Calculated properties

According to r2SCAN+rVV10, the etch step CCl4(g) → CCl3 (on 2 Ni) + Cl (on 1 Ni), where the CCl3 is held only through its Cl, with no bond from its C to the surface (CCl4 breaking its C-Cl bond) on adsorbate-free NiO(100) (periodic surface cell, 1.38 nm² in area) (remark: no Hubbard U) has a Bader atomic charge of the reacting nickel atom in the transition-state structure of 1.26 e, a Bader atomic charge of the reacting oxygen atom in the transition-state structure of -1.23 e, a Bader atomic charge of the reacting carbon atom in the transition-state structure of 0.45 e and a Bader atomic charge of the reacting chlorine atom in the transition-state structure of -0.54 e.